Simulation summary

According to DFT-PBEsol, LiAgPbN₂ (lithium silver lead nitride) (P4̄m2) has a shear modulus (Hill average) of 34.84 GPa, a Young's modulus (Hill average) of 91.94 GPa, an elastic constant C11 of 142.2 GPa, an elastic constant C12 of 86.50 GPa, an elastic constant C13 of 54.21 GPa and an elastic constant C33 of 108.8 GPa.
According to HSEsol, a 2D form of BaBrI (remark: doubtful) has an electron affinity of 2.40 eV.
According to DFT-PBEsol, ordered Sn₀.₂₅Si₀.₇₅O₂ (C2) (at 9 GPa) has a lattice constant a of 6.410 Å, a lattice constant b of 6.244 Å, a lattice constant c of 6.751 Å, a density of 4.068 g/cm³ and a mean distance to the nearest neighbour of 1.651 Å.
At the DFT-PBEsol level, the Co-Pt-Pd-Ni compound Co₃PtPd₈Ni₄ (R3m) (at 8 GPa) shows a density of states within about 0.4 eV of the Fermi level of 1.297 states/eV per atom, a spin polarisation near the Fermi level of -52.50 % and a largest spin moment on one atom of 1.968 μB.
According to revTPSS, monoclinic tungstic oxide (P2₁/c) (remark: doubtful: the cell's symmetry or starting geometry may have kept it from a lower structure) has a mean electron effective mass of 0.34 electron masses. Measurements on WO3 (P21/c) find an electron mass of 0.9 m_e (298 K, approximate value).
According to rev-vdW-DF2, ScBN2 (P-6m2) (on the lattice of AlBN2) has a mean distance to the nearest neighbour of 1.665 Å and a mean distance from the Sc site to its 3 nearest neighbours of 1.665 Å.
At the PW91 level, EuPd₂Ge₂ (europium palladium germanide) (P4/nmm) (biaxially strained by +1.5% in the (110) plane) (remark: doubtful) shows a density of states within about 0.2 eV of the Fermi level of 0.977 states/eV per atom and a spin polarisation near the Fermi level of 48.21 %.
According to DFT (LDA), Pb₃ZrTi₂O₉ (lead zirconium titanium oxide) (P4mm) (-0.5% uniaxial strain parallel to [001]) has a lattice constant a of 3.934 Å, a lattice constant c of 12.30 Å, a density of 8.307 g/cm³, a mean distance to the nearest neighbour of 2.038 Å, a shortest distance from O to its first shell of neighbours of 1.772 Å and a longest distance from O to its first shell of neighbours of 2.150 Å.
At the revTPSS level, Bi2FeAlO6 (R3) (+0.8% biaxial strain in the (11-20) plane) (remark: doubtful) shows a hole mass (harmonic mean over directions) of 2.602 m_e.
According to PET-MAD-S 1.6 (machine-learned potential), In₃AlSbAs₃ (P3m1) (remark: without LO-TO splitting) has a highest zone-center phonon frequency of 324 cm⁻¹.
At the DFT-PBEsol level, ordered Ge₀.₂₅Si₀.₇₅O₂ (Cmmm) (biaxially strained by +0.8% in the (001) plane) shows a volume of 8.3 Å³ per atom.
According to r2SCAN+rVV10, HfCo₂Si₂ (hafnium cobalt silicide) (I4/mmm) has a formation energy of -0.73 eV per atom.
According to DFT-PBE, ordered Rb₀.₅Li₀.₅Te (P6₃/mmc) has a density of 3.725 g/cm³, a mean distance to the nearest neighbour of 3.090 Å, a lattice constant a of 4.995 Å, a lattice constant c of 14.34 Å and a mean distance from the Rb site to its 6 nearest neighbours of 3.629 Å.
According to DFT-PBE, ordered Sc₀.₅In₀.₅N (P4/mmm) (+0.75% uniaxial strain parallel to [001]) has a volume of 12.4 Å³ per atom.
At the DFT-PBEsol level, ordered W₀.₅Mo₀.₅O₃ (P2₁) (biaxially strained by +2.4% in the (001) plane) shows a volume of 14.0 Å³ per atom.
According to MACE-MPA-0+D3(BJ) (machine-learned potential), LaAlH₆ (lanthanum aluminum hydride) (R3̄m) (biaxially strained by +1% in the (0001) plane) has a volume of 9.6 Å³ per atom.